## Ca2FeIrO6 (C2/m)
LDA results
remark: not the ground state
density of states within about 0.4 eV of the Fermi level: 0.644 states/eV per atom
spin polarisation near the Fermi level: 18.14 %
largest spin moment on one atom: 3.390 μB